First-principles data

Mg$_4$Ag$_3$Ge (R-3m) was studied in DFT (PBEsol) (remark: without LO-TO splitting), where its maximum zone-center phonon frequency (no LO-TO splitting) equals 241 cm^-1.

CaLa$_2$P (R-3m) was studied in PET-OMat-S (machine-learned potential), where its bulk modulus K equals 23 GPa.

Within DFT (PBEsol), the $\mathrm{Zn_{Au}}$ (q = 0) defect (12-fold site) in LaAu$_9$Zn$_3$ (P-1) (26-atom cell, from the pure elements) is found to have an E$_f$ of -0.08 eV.

The (1 1 0) surface of VPd (Pnma) (3.9 Å film) was studied in DFT (PBEsol), where its work function φ equals 4.51 eV.

Within HSE06 hybrid DFT, a film, in (10-11) orientation, of Sr$_4$In$_2$Ga (about 14 Å thick (on the ordered crystal's own axes), with Ba for the outermost Sr) is found to have a density of states N(E) averaged over approximately E$_F$ ± 0.2 eV of 0.790 states/eV per atom.

The $\mathrm{W_{Nb}}$ defect (8-fold site) in NaNb$_3$O$_8$ (Ibam) (1 in 6) was studied in DFT-LDA (remark: doubtful: it includes the strain energy of another functional's geometry), where its substitution energy E$_{sub}$ equals 2.68 eV.

The $\mathrm{In_{Pb}}$ defect (site 1 of 2) in NaScPb$_2$O$_6$ (R3) (1 in 6) was studied in HSE06 hybrid DFT (remark: doubtful: it includes the strain energy of another functional's geometry), where its substitution energy E$_{sub}$ equals 0.08 eV.

Within r²SCAN+SOC, CsCl-type PdIn is found to have a density of states N(E) averaged over approximately E$_F$ ± 0.4 eV of 0.321 states/eV per atom.

The (10-10) surface of Ba$_2$LaAg$_6$ (P6/mmm) (21.6 Å film) was studied in r²SCAN+SOC, where its calculated band gap equals 0.00 eV.

BaIrO$_3$ (P6$_3$mc) was studied in HSEsol, where its density of states N(E) averaged over approximately E$_F$ ± 0.2 eV equals 0.365 states/eV per atom.

The (1 1 0) surface of Li$_2$CdSb (Fm-3m) (9.5 Å film) was studied in r2SCAN meta-GGA, where its mean nearest-neighbour distance equals 2.934 Å, its film thickness (nucleus to nucleus) equals 7.763 Å and its shortest nearest-neighbor distance equals 2.923 Å.

Within HSE06 hybrid DFT, ZrV4IrGa2 (I4/mmm) is found to have a density of states N(E) averaged over approximately E$_F$ ± 0.4 eV of 0.684 states/eV per atom.

Within r2SCAN meta-GGA, Zr$_8$Ir$_3$Rh$_3$Co$_2$ (Cm) is found to have a density of states N(E) averaged over approximately E$_F$ ± 0.4 eV of 0.617 states/eV per atom and an enthalpy of mixing ΔH$_{mix}$ from the Pm end members Zr$_4$Rh$_3$Co and Zr$_4$Ir$_3$Co of -10.31 meV atom⁻¹.

Within r2SCAN meta-GGA, the (0 0 1) surface of MnIr$_2$Ni$_6$ (P-1) (16.2 Å film) (remark: not the ground state) is found to have a density of states N(E) averaged over approximately E$_F$ ± 0.2 eV of 0.906 states/eV per atom, a spin polarization P close to the Fermi level of -41.24 % and a maximum atom-resolved spin moment of 3.530 μB.

Pt substituting for Ir (next to 6 Gd and 3 In) in GdIrIn (P31m) (1 in 9) was studied in r2SCAN meta-GGA, where its substitution energy E$_{sub}$ equals -1.01 eV.

Sc6SeS5 (C2/m) was studied in SevenNet-l3i5 (machine-learned potential), where its G$_{Hill}$ equals 31.86 GPa, its polycrystalline Young's modulus (Hill) equals 85.65 GPa, its Poisson's ratio ν$_H$ in the Hill approximation equals 0.344, its polycrystalline longitudinal sound velocity equals 5.889 km s⁻¹, its aggregate shear-wave velocity V$_S$ equals 2.869 km s⁻¹ and its elastic-constant Debye temperature T$_D$ equals 364.8 K.

The $\mathrm{Ga_{Zn}}$ defect in Sr$_5$Mg$_4$Zn (P4/mmm) (1 in 4) was studied in HSE06 hybrid DFT (remark: doubtful: it includes the strain energy of another functional's geometry), where its substitution energy E$_{sub}$ equals -0.55 eV.

Within r²SCAN+D3(BJ), a two-dimensional crystal of CaMgP$_2$Se$_6$ (R3) (1 layer) is found to have a directional harmonic mean hole mass ⟨1/m$_h$*⟩⁻¹ of 0.817 m_0.

Within DFT (PBEsol), Zr2TiRuN4 (P21/m) (remark: without LO-TO splitting) is found to have a maximum zone-center phonon frequency (no LO-TO splitting) of 638 cm^-1.

Within r²SCAN+D3(BJ), an isolated sheet of HfZrTiS6 (Cm, monoclinic) (thickness 1 layer) is found to have a cleavage energy E$_{cl}$ of 0.35 J/m².

Within DFT (PBEsol), Li substituting for Nb in cubic perovskite BaNbO3 (Pm-3m) (1 in 8) is found to have a substitution energy E$_{sub}$ of 0.07 eV.

Within r2SCAN meta-GGA, the $\mathrm{Ga_{Sb}}$ (q = 0) defect in GaB$_4$P$_4$Sb (I-4) (40-atom cell) is found to have an average outward breathing displacement of the defect's nearest neighbours of -0.049 Å and a maximum atomic displacement in the host lattice of 0.052 Å.

Sn substituting for Al (next to 4 As) in Ga5Al2As6Sb (R3m) (1 in 6) was studied in DFT-LDA (remark: doubtful: it includes the strain energy of another functional's geometry), where its substitution energy E$_{sub}$ equals 1.60 eV.

The (1 0 0) surface of Li$_2$ZrO$_3$ (Cmmm) (4.2 Å film) was studied in rigid-ion Morse (force field), where its specific surface energy equals 1.40 J/m².

Within HSE06 hybrid DFT, Mg$_3$NbFe$_8$ (Cm) is found to have a density of states N(E) averaged over approximately E$_F$ ± 0.4 eV of 0.474 states/eV per atom, a spin polarization P close to the Fermi level of -20.91 % and a maximum atom-resolved spin moment of 3.133 μB.

Within MS-PBEl, the (1 1 0) surface of Ba$_2$SrGa (P4/mmm) (14.5 Å film) is found to have a work function φ of 2.45 eV.

Cd$_5$HgSbSe$_5$ (R3) (middle pair) was studied in r2SCAN meta-GGA (remark: doubtful: the reference from which the result counts may be unsound), where its pair association energy (negative favors association) equals -0.292 eV.

Within AM05, the (1 0 0) surface of Cs$_2$SnBr$_4$I$_2$ (I4/mmm) (15.9 Å film) is found to have an ionization energy of 6.11 eV.

Within r²SCAN+SOC, the $\mathrm{Sr_{Cd}}$ defect in NaCl-type CdSe (1 in 16) is found to have a substitution energy E$_{sub}$ of -3.18 eV.

Within r2SCAN meta-GGA, a neutral Ta interstitial in TaNbInC (P-6m2) (32-atom cell) is found to have a maximum atomic displacement in the host lattice of 1.804 Å.

The (1 1 0) surface of HfZr$_5$Ru$_4$ (P4/mmm) (6.9 Å film) was studied in r2SCAN meta-GGA, where its mean nearest-neighbour distance equals 2.761 Å, its film thickness (nucleus to nucleus) equals 4.666 Å and its shortest nearest-neighbor distance equals 2.665 Å.

Within EAM (force field), PtNi$_3$Al$_6$ (P3m1) is found to have a G$_{Hill}$ of 11.37 GPa, a polycrystalline Young's modulus (Hill) of 32.59 GPa, a stiffness matrix element C11 of 103.3 GPa, a stiffness matrix element C12 of 95.28 GPa, a stiffness matrix element C13 of 54.37 GPa and a stiffness matrix element C33 of 122.1 GPa.